Computed values

When PbGe₃O₈ (space group #12) is calculated with LDA, the volume is 10.0 Å³ per atom.
When ordered Sn₃PbTe₀.₅Se₃.₅ (space group #139) is calculated with PET-OMAD-S (machine-learned potential), the formation energy is -0.43 eV per atom.
When PbCd₂HgSe₄ (space group #40) is calculated with r²SCAN, the volume is 31.6 Å³ per atom.
When SrAu₂Sn₂ (space group #129) (in the unit cell of SrAu₂Zn₂) is calculated with HSE06 (remark: doubtful), the density of states within about 0.2 eV of the Fermi level is 0.338 states/eV per atom.